Simulation summary

We ran the Bethe-Salpeter equation for an X-ray absorption spectrum (on r2SCAN's bands) on triclinic KSn(SO₄)F (space group P1̄, #2) and found that its X-ray absorption cross section at the first maximum of the fluorine K edge from the Bethe–Salpeter equation is 1.56 Mb.